Calculations on the reactant-side complex (gas-phase protolysis, In(OH)2F + H2O → In(OH)3 + HF) (singlet) with ωB97X-D3(BJ) yield an indium–fluorine distance for the bond that the reaction cleaves of 1.97 Å, an In-F Mayer bond order (bond broken by the reaction) of 0.77, a hydrogen–oxygen distance for the bond that the reaction cleaves of 0.97 Å, a H-O Mayer bond order (bond broken by the reaction) of 0.94, a separation of the indium and oxygen atoms between which the reaction forms a bond of 2.30 Å and an In-O Mayer bond order (bond formed by the reaction) of 0.36.
With ωB97M-V/SMD//B3LYP-D4, we obtain for the aqueous cleavage of the Si-N bond of Si(NHSiH3)2(NH2)-NH2 (a cluster model of silicon nitride) by HO2⁻ (keeping its O-O bond) (3 further explicit waters, etchant at 1 mol/L, associative path) (remark: this method missed its lab check; ωB97M-V's Si-N barriers are far below those from measured etch rates) a Gibbs free energy barrier at 25 °C (largest rise from the reactants or any preceding minimum) of 37.1 kJ mol⁻¹, a log10 of the pseudo-first-order Eyring rate constant per bond in s⁻¹ at 25 °C and 1 mol/L etchant of 6.3 and a decimal logarithm of the second-order Eyring rate coefficient per bond in dm³ mol⁻¹ s⁻¹ at 25 °C and infinite dilution of 6.3.
Calculations on the silicon nitride wet-etch step in which two HF molecules cleave the Si-N bond of the model cluster Si(OH)2F-NHSiH3 in water (3 further explicit waters, etchant at 1 mol/L, its parts already together, associative path) with LC-ωPBE-D3(BJ)/SMD//B3LYP-D4 (remark: this method missed its lab check; ωB97M-V's Si-N barriers are far below those from measured etch rates) yield a Gibbs free energy barrier at 25 °C (largest rise from the reactants or any preceding minimum) of 45.1 kJ mol⁻¹ and a log10(k_Eyring/s⁻¹) per bond at 25 °C with 1 mol/L pre-associated etchant of 4.9.
With harmonic transition-state theory on rev-vdW-DF2, we obtain for SiH(CH3)3* → Si(CH3)3* + H* on Ir(111) precovered with 1.9 hfac nm⁻² (1.61 nm² cell, hfac: hexafluoroacetylacetonate) (remark: this method missed its lab check on clean surfaces' barriers; may be too fast, as any rise to the separated fragments isn't counted) a log10(k_f/s⁻¹) at 200 °C of 11.9, a log10(k_f/s⁻¹) at 300 °C of 11.9 and a log10(k_f/s⁻¹) at 400 °C of 11.9.
Calculations on tetragonal (P42/nmc) HfO2 co-doped with La on 12.5% and Si on 6.25% of the cation sites, with compensating vacancies on 3.12% of the O sites (stress-free, one quasi-random Hf26La4Si2O62 cell) with r²SCAN+rVV10 (remark: the tetragonal cell is distorted, and is tetragonal only on average) yield a mean Bader charge on La atoms of 2.15 e, a mean Bader charge on Hf atoms of 2.73 e, a mean Bader charge on Si atoms of 3.32 e and a mean Bader charge on O atoms of -1.39 e.
Calculations on gaseous V(NHMe)4 (name: tetrakis(methylamido)vanadium) with r²SCAN-D4//ωB97X-D3(BJ) (remark: not checked against measurements) yield a vertical ionization potential of 6.52 eV, an adiabatic IE of 5.83 eV, an EA_ad of 0.09 eV and a negative-ion vertical detachment energy of 0.58 eV.
Calculations on the Nb-vacancy pair (Nb_Hf–V_O) in monoclinic HfO2 (charge 0, spin 1/2, on the O site with 4 Hf at a mean 2.20 Å, about C1 symmetry, nucleus: Hf with 7 O at 2.04 to 2.26 Å, 3.32 Å from the atom with the most spin) with PBEsol on HSE06 geometries yield a ∫(ρ↑ − ρ↓) dV over the atom's Voronoi cell of 0.004 electrons.
With rev-vdW-DF2 on r²SCAN+rVV10 geometries, we obtain for one CH4 molecule in amorphous-phase GeS2 (at one cell's lowest site, centred 3.13 Å from the nearest atom of the undisturbed glass, closest contact H to S 2.91 Å) (remark: not checked against measurements; a learned potential made the glass) an insertion energy (from the gas phase, negative when bound) of -0.19 eV.
With PBEsol, we obtain for Sr-Si co-doped wurtzite AlN with 4.17% Sr and 4.17% Si on the cation sites (stress-free, one quasi-random Al44Sr2Si2N48 cell, lowest unconstrained path found for polarization reversal in 48 formula units) (remark: not checked against measurements) a polarization reversal barrier of 88.4 meV per formula unit.
With ωB97M-V//r²SCAN+rVV10, we obtain for the reaction Ga(tfac)2* + F* + Htfac(g) → Ga(tfac)3* + HF(g) (tfac = trifluoroacetylacetonate) at a top Ga atom (originally bonded to 3 F and 2 O) on fluorinated β-Ga2O3(010), with 11.6 F per nm² (1.37 nm² cell) (remark: not checked against measurements; a state may be metastable; crowded by its periodic images; the surface is metastable, as it has a lower form) a reaction energy for uptake of the ligand of 0.53 eV.
With r2SCAN, we obtain for Ca_i in amorphous TiO2 (charge +2, mean over cells) (remark: not checked against measurements; a learned potential made the glass; a lower path may be missing) an E_m for migration 10 Å away from the lowest-energy site of 2.88 eV.
With RPBE ΔSCF on r²SCAN+rVV10 geometries, we obtain for a C atom (bonded to 3 H and N) of intact adsorbed HNEtMe on pristine Rh(111) (coverage 1.01 per nm²) (remark: its lab check passed, but had no case like this) an E_B(C 1s) (E_F = 0, calibrated to one experimental line) of 285.53 eV.
Calculations on a Ga dangling bond (backed by two As and one O) near the interface of Al2O3 on cation-terminated In0.5Ga0.5As(001) (0.5 Å into the In0.5Ga0.5As from interface 1, the upper cation-terminated (001) face of In0.5Ga0.5As against Al2O3, total charge 0, reaction: Ga-H + HF → Ga-F + H2) with r²SCAN+rVV10 (remark: one path at one site in one model; not checked against measurements) yield an E_IS − [E(neutral passivated site) + E(HF, gas)] of -0.55 eV, a saddle-point energy measured from the neutral passivated site and a gas-phase HF molecule at infinite separation of -0.17 eV, a FS energy vs. lone neutral passivated center and HF(g) of -1.14 eV and a reaction energy referenced to isolated reactants, with the products fully separated of -1.02 eV.
Calculations on the reaction Ca-O + NH3 → Ca-NH2 + H-O of one molecule with one Ca-O bond in amorphous-phase CaMgSi2O6 (at one 2.38 Å bond picked for a low transition state, with the attacked Ca bonded to 5 O, and the leaving O to 1 Si and 3 Ca at angles of 112°, 118° and 136° to the bond, at the transition state) with r²SCAN+rVV10 (remark: a learned potential made the glass; other bonds change too) yield a q_Bader(attacked Ca) of 1.60 e, a QTAIM charge of the leaving O atom of -1.48 e, a QTAIM charge of the molecule's N atom of -1.44 e and a net Bader charge on the transferring H of 0.65 e.
With PBEsol ΔSCF on r²SCAN+rVV10 geometries, we obtain for an O atom (in ClMoO2; bonded to Mo; one of 2 alike) of reacted MoO2Cl2 (split into ClHMoO3 (with OH from the slab, with no bond to the surface) and Cl (on Zn)) on hydroxylated wurtzite ZnO(10-10) bearing terminal OH, bridging OH and H2O at 3.0, 3.0 and 3.0 per nm² respectively (coverage 0.75 per nm²) (remark: its lab check passed, but had no case like this; other products may be lower; less sure, as electrons probably drifted into a level that the hole pulls down) an O 1s binding energy (referenced to the vacuum level of the adsorbate-free surface, calibrated to one measured line) of 536.09 eV and an O 1s chemical shift referenced to the substrate's own O 1s line of 1.04 eV.
With PBEsol, we obtain for the band of the rock of NH2 bonded to Al (mixed with the Al-N stretch of NH2 bonded to Al; 4 modes per cell) at the reacting site after the step N-H* + N-Hf(NH2)3* → (N)2Hf(NH2)2* + NH3 (earlier: HfCl4 binds at N-H and loses Cl as HCl, then NH3 replaces the grafted group's Cl with NH2, releasing HCl (three times)) on AlN(10-10) slab with a single H adsorbed on every top-layer N and a single NH2 on every top-layer Al (0.9 nm² cell) (remark: not checked against measurements; the product may have lower forms; rough, from few k-points) a total in-plane IR intensity per cell (both components added) of 590 km/mol.
Calculations on the recoil ejection of GeCl from the surface of 2×1 reconstructed Si0.5Ge0.5(100) surface, each dimer atom bearing one H, with Cl substituted for H at a density of 4.9 per square nanometre (kick along the outward normal to the group GeCl as a whole, which has 2 Ge-Si and 1 Ge-Ge bonds to the surface and whose Ge lies 2.10 Å below the highest atom, 1.22 nm² cell at 0 K, one trajectory after a recoil of 7.221 eV) with r²SCAN molecular dynamics yield a mag. moment on the GeCl (atomic spheres, 185.59 fs) of 0.22 μ_B.
With r²SCAN-D4//ωB97X-D3(BJ), we obtain for an intermediate of the gas-phase ligand exchange Ta(N(CH3)2)5 + AlH(CH3)2 → TaH(N(CH3)2)4 + Al(N(CH3)2)(CH3)2 (singlet, with both the old and the new bonds) (remark: not checked against measurements) a H_rel (298 K, separated reactants as zero) of -145.4 kJ mol⁻¹.
Calculations on the reaction Ge2H5* + H* → GeH2* + GeH4(g) (elimination from an adsorbed fragment; the group's GeH3 leaves with the other site's H, and its Ge atom bonds to that site) at two bonded surface atoms (Si-Ge2H5 and Si-H) on otherwise hydrogen-covered (110) surface of silicon (1.25 nm² cell) with RPBE//r²SCAN+rVV10 (remark: not checked against measurements) yield a reaction energy ΔE with the products at infinite separation of 1.40 eV, a ΔE_rxn to the adsorbed products, prior to product desorption of 1.48 eV and an energy required to desorb the gaseous product of -0.08 eV.
Calculations on a free-standing (010) film of 6 cation layers cut from monoclinic (P21/c) Hf0.5Zr0.5O2 (Hf and Zr in alternate planes, at +3% biaxial strain, bare) with r²SCAN+rVV10 (remark: not checked against measurements; the k-mesh can miss a band edge) yield an EA (bulk band edge, mean of both faces) of 3.80 eV.
Calculations on the conversion of Ru(acac)2(CO)2* to co-adsorbed Ru(acac)(CO)2* and acac* on Ru(0001) covered beforehand with 5.0 H per nm² (1.59 nm² cell, acac: acetylacetonate) with r²SCAN+rVV10//rev-vdW-DF2 (remark: the same calculation in rev-vdW-DF2 missed its lab check on clean surfaces' barriers; the search may have missed a lower arrangement of the layer; DFT didn't follow the whole path) yield an E_TS − E_IS, with the adsorbed reactant as initial state of 0.69 eV and a transition-state energy relative to the gas-phase reactant of -2.75 eV.
With PBEsol on r²SCAN+rVV10 geometries, we obtain for an orthorhombic (Pca2_1) Hf0.5Zr0.5O2(001) ferroelectric capacitor with Ti-terminated TiN(111) electrodes at zero bias (8 cation planes thick, ordered alloy, rock-salt TiN strained to fit the film, abrupt single-domain model, polarization counted from cubic fluorite, polarized from bottom to top, with one added O atom in the top electrode, one per 79 Å², neutral cell) (remark: not checked against measurements; an electrode reconstructed; the defect may be spread over several sites; the film became distorted at an interface) an energy to add one O relative to O2 at 0 K, uncorrected of -4.67 eV.
Calculations on the reaction Mo(CH2CHCH2)Cp(CO)2* → Mo(cyclo[CCHCHCHCH])(CH2CHCH2)(CO)2* + H* on Mo(321) precovered with 10.8 O per nm² (1.67 nm² cell) with optB88-vdW//rev-vdW-DF2 (remark: the same calculation in rev-vdW-DF2 missed its lab check on clean surfaces' barriers; the barrier may be far too high, as the path may not begin at the reactant's lowest pose; the clean surface was searched harder than the layer; it binds differently on the clean surface) yield a ΔE_a,app (covered − clean), with gas-phase reference states of 4.20 eV.
Calculations on F on O's site next to Li on Be's site in wurtzite BeO (P63mc) (in its lowest form at each charge) with HSEsol (remark: not checked against measurements) yield a minimum principal component of the elastic dipole tensor, charge state +1, Fermi level at the valence band maximum (positive for expansion) of 8.1 eV, a second-largest principal value of the elastic dipole tensor P_ij at q = +1 with the Fermi level at the valence band edge (positive sign for expansion) of 9.1 eV and a largest eigenvalue of the defect force-dipole tensor at charge +1, with the Fermi level at the valence band edge (positive when the defect expands the lattice) of 9.9 eV.
Calculations on a 4-atom Fe cluster on bare GaN(10-10) (lowest form found, unreacted with the surface) with rev-vdW-DF2 (remark: the same calculation in r2SCAN+rVV10 missed its lab check; rests on an intact structure that is metastable against reacting with the surface; the flat form isn't level) yield an energy per atom above the bulk-metal reference of 1.49 eV, a cluster binding energy per atom with respect to atoms in vacuum (> 0 if bound) of 3.54 eV and a ΔE of fission into supported clusters of size 2 and 2 of 0.73 eV.
Calculations on the reaction NMe2* → MeN=CH2* + H* (ligand's decomposition on a metal; following HNMe2 → NMe2* + H) on bare Co(0001) surface (0.84 nm² cell) with rev-vdW-DF2//r²SCAN+rVV10 (remark: not checked against measurements) yield a Δ_rE of 0.04 eV and a best-site reaction energy to the product, among the sites sampled of -0.18 eV.
With r2SCAN, we obtain for a Ga atom (bonded to 4 O; 3.54 Å from the defect) at an O vacancy (charge +2; the missing O was bonded to 4 Zn; nearest metals Zn at 2.0 Å, Zn at 2.2 Å, Zn at 2.6 Å, Zn at 2.9 Å and Zn at 3.3 Å) in amorphous Ga-Zn oxide (Ga:Zn = 1:5) (remark: such values missed their lab check; a learned potential made the glass) a ⁷¹Ga NMR quadrupolar coupling parameter C_Q of -15.1 MHz and an asymmetry η_Q of the quadrupole coupling tensor of 0.47.
Calculations on the homogeneous gas-phase protolytic reaction between TaH3Br2 and H2 producing TaH4Br and HBr with CCSD(T)//ωB97X-D3(BJ) (remark: the same calculation in ωB97M-V missed its lab check on transition metals' reaction enthalpies) yield an enthalpy of reaction at 298 K of 204.7 kJ mol⁻¹.
With BEEF-vdW + harmonic transition-state theory on rescaled rev-vdW-DF2 geometries and vibrations, we obtain for outward diffusion of O at the Si-terminated tetragonal WSi2(112) surface (the most weakly bound atom of an adsorbed layer of 4.8 O atoms/nm² (4 per cell), with the others left on the surface, from its most stable site 2.15 to 4.3 Å deep to that up to 2.15 Å deep) (remark: not checked against measurements; a lower route may have been missed) a log₁₀(k/s⁻¹) at 200 °C of 5.4, a log₁₀(k/s⁻¹) at 300 °C of 6.7 and a log₁₀(k/s⁻¹) at 400 °C of 7.7.
Calculations on the B-vacancy pair (B_C–V_C) in 3C-SiC (#216) (3C polytype, charge 0, spin 1/2, about Cs symmetry, nucleus: C with 4 Si at 1.87 to 1.88 Å, 1.87 Å from the atom with the most spin, mean of 2 alike) with HSE06 yield an isotropic ¹³C hyperfine coupling constant of 18.8 MHz, a dipolar part of the ¹³C hyperfine interaction, (A∥ − A_iso)/2 of 3.46 MHz, a ∫(ρ↑ − ρ↓) dV over the atom's Voronoi cell of 0.035 electrons, an integrated s spin density inside the atomic PAW sphere of 0.003 electrons and a p-projected spin magnetization within the atom's PAW sphere of 0.017 electrons.
With harmonic transition-state theory on rev-vdW-DF2, we obtain for the elementary step Si3H8* → SiH3SiH2* + SiH3* on NiSi(111) (Ni/Si termination) precovered with 1.9 Cp per nm² (1.54 nm² cell) (remark: this method missed its lab check on clean surfaces' barriers) a log10(k_f/s⁻¹) at 200 °C of 3.8, a log10(k_f/s⁻¹) at 300 °C of 5.0, a log10(k_f/s⁻¹) at 400 °C of 5.9, a log10 of the reverse rate coefficient in s⁻¹ per surface site at 300 °C, for unit coverages of the reacting species of -7.9 and a log10 of the reactive sticking coefficient at 300 °C, neglecting site blocking by the layer of -6.8.
Calculations on a Zn atom (bonded to 4 O at 1.92 to 1.99 Å) (the lower in coupling of 2 such) in amorphous In-Zn oxide (In:Zn = 1:3) (defect-free, quenched sample 6) with LAK on r²SCAN geometries (remark: such values missed their lab check; a learned potential made the glass; the sign means little, as η is near 1) yield a ⁶⁷Zn quadrupolar coupling constant C_Q of 9.2 MHz.